Computed values

- monoclinic hafnium dioxide (space group P21/c, #14), molybdenum interstitial defect (Mo_i), charge -1, spin 1/2, about C1 symmetry, nucleus: Mo with 5 O at 2.12 to 2.36 Å and 3 Hf at 2.53 to 2.82 Å, part of the defect and with the most spin: DD-PBE0 on HSE06 geometries (remark: not checked against measurements) CQ(⁹⁵Mo) 4.60 MHz
- diamond cubic Si (space group Fd-3m), interstitial Mo, charge +1, spin 1/2, about C3v symmetry, nucleus: Mo with 10 Si at 2.43 to 2.80 Å, part of the defect and with the most spin: DD-PBE0 on HSE06 geometries (remark: not checked against measurements; sensitive to the k-mesh) CQ(⁹⁵Mo) -1.24 MHz